Calculations on a thin (001)-oriented layer of Sc₃BiTe₂ (ca. 12 Å thick, in the ordered crystal's own setting, outermost Te sites occupied by S) with PBEsol yield a near-Fermi-level density of states (DOS, window half-width ≈ 0.2 eV) of 0.902 states/eV per atom. With TM, we obtain for neutral V_F in sodium hexafluoroiridate(IV) (P3̄1m) (27-atom supercell, elemental reference states) (remark: doubtful: it includes the strain energy of another functional's geometry) a formation energy E_f of 4.13 eV. Calculations on a sheet of Y2GeCl2 (R-3m) (2 layers) with HSE06+D3 yield a calculated energy gap of 0.58 eV. With PBEsol, we obtain for B_C (site 1 of 3) in Nb₂V₂C₃ (R3m) (1/12 substitution) a ΔE_sub of 0.47 eV. With r2SCAN, we obtain for Si substituting for Ge in HfGeO4 (P-421m) (1 in 4) a unit-cell parameter a of 4.589 Å, a cell parameter along the c axis of 6.093 Å, an average bond length at the dopant site (6 nearest neighbors) of 1.830 Å and a ΔV/V (per-atom volumes) of -1.963 %. With SG4, we obtain for ZrSn2Se6 (P-31c) a near-Fermi-level density of states (DOS, window half-width ≈ 0.4 eV) of 0.363 states/eV per atom. Calculations on Sc₂AgGa (P4/mmm) with HSE12s yield a near-Fermi-level density of states (DOS, window half-width ≈ 0.4 eV) of 0.498 states/eV per atom. Calculations on CaPd2Zn2 (P4/mbm) with PBEsol yield a near-Fermi-level density of states (DOS, window half-width ≈ 0.4 eV) of 0.338 states/eV per atom. With HSE06, we obtain for BaAg₂SiS₃Se (Cm) a calculated largest energy gap near the Fermi level of 1.846 eV and a calculated energy gap between occupied and unoccupied states of 1.846 eV. With MVS, we obtain for neutral Oᵢ in TaMoCN (P3̄m1) (supercell size: 32 atoms) a reflectance at 589 nm of 55.40 %, an optical constant n at 589 nm of 3.393, an extinction coefficient κ (λ = 589 nm) of 3.336, an optical constant n at 193 nm of 2.195 and an extinction coefficient κ (λ = 193 nm) of 1.907. Calculations on neutral Liᵢ in Na₅H₄F (R3̄m) (40-atom supercell, elemental reference states) with PET-OMat-S (machine-learned potential) yield a formation energy E_f of 1.43 eV. With LDA, we obtain for Rh₂Au₃Zn₄ (P3̄m1) a near-Fermi-level density of states (DOS, window half-width ≈ 0.4 eV) of 0.268 states/eV per atom. Calculations on β-cristobalite silica (I4̄2d) with r2SCAN yield a calculated largest energy gap near the Fermi level of 6.556 eV and a calculated energy gap between occupied and unoccupied states of 6.556 eV. Experiment gives SiO2 (phase not stated) a band gap of 9.0 eV (indirect). Calculations on Na_Sr in Sr₂Pt₃Sn (R3̄m) (1/8 substitution) with PBEsol yield a ΔE_sub of 0.92 eV. With r2SCAN+D3(BJ)-ATM, we obtain for Te_Se in copper selenate (C2/c) (1/6 substitution) a calculated largest energy gap near the Fermi level of 1.544 eV and a calculated energy gap between occupied and unoccupied states of 1.544 eV. With MACE-MPA-0 (machine-learned potential), we obtain for Ti5RuFe4 (P4/mmm) a bulk modulus of 184 GPa.